Simulation summary

We ran DFT (r2SCAN) on Al<sub>5</sub>AgCu<sub>4</sub> (No. 123) and found that its D(E) averaged from about 0.2 eV below to about 0.2 eV above E<sub>F</sub> is 0.309 states/eV per atom.